Calculated properties

[DFT-r2SCAN] ZrN [Fm-3m], in shear on (001) along [100], other stresses relaxed: Zr-N bond length (most elongated bond of this type) under a shear strain of 0% = 2.293 Å, Zr-N bond length (most elongated bond of this type) under a shear strain of 1.4% = 2.293 Å, Zr-N bond length (most elongated bond of this type) under a shear strain of 3.5% = 2.294 Å, Zr-N bond length (most elongated bond of this type) under a shear strain of 7% = 2.300 Å, Zr-N bond length (most elongated bond of this type) under a shear strain of 10.5% = 2.311 Å, Zr-N bond length (most elongated bond of this type) under a shear strain of 14% = 2.327 Å